Calculated properties

Compound  Symmetry  Case  Method  Remark  Result
ScRhAl5  P4/mmm  (001) surface  r2SCAN meta-GGA  -  γ_surf 1.46 J m⁻²
CuAu6In3  R-3  -  r2SCAN meta-GGA  -  density ρ 13.96 g cm⁻³; energy relative to competing phases 33 meV per atom; cohesive energy 3.31 eV atom⁻¹; density of states at the Fermi level 0.31 per eV per atom
Ca6Pd5  C2/m  -  r2SCAN meta-GGA  -  magnetic moment 0.00 μB/atom
layered monoclinic GeS₂  -  Ga_{Ge} center  the study of a defect (r2SCAN+rVV10, along one configuration coordinate)  -  full width at half height of the defect luminescence band at 300 K 0.37 eV; total Huang-Rhys (HR) factor of the defect centre 12.8
Mg₃TiO₈B₂  Pmc2₁, No. 26  -  r2SCAN meta-GGA  -  magnetic moment 0.00 μB/atom
NiMoB₂  Pnma, No. 62  -  r2SCAN meta-GGA  -  V/N 9.1 Å³ per atom
ordered Sc₀.₂₅Ga₀.₇₅N  Cm, No. 8  (11-1) slab  HSE06, as a correction to r2SCAN+rVV10  from the mean of two faces 2.2 eV apart  HSE06 ionization potential of the most stable surface 5.76 eV; electron affinity (EA) from the HSE06 hybrid functional 2.32 eV
Sn₂Ni₂NbSc  R3m, No. 160  (01-12) slab, non-spin-polarized  r2SCAN meta-GGA  -  γ_surf 1.81 J m⁻²
HfZrN2  R-3m  interstitial C  r2SCAN meta-GGA  -  net cell magnetic moment change ΔM for one added C atom 0.00 μ_B
Ti₂Si  I4/mcm, No. 140  -  DFT (PBEsol)  -  V/N 15.1 Å³ per atom
MnB₁₂S₁₁O₅₄  P1, No. 1  -  HSE06 hybrid DFT  -  theoretical E_g 2.53 eV
ReZrSi  P-62m, No. 189  (10-10) slab  r2SCAN meta-GGA  -  γ_surf 2.90 J m⁻²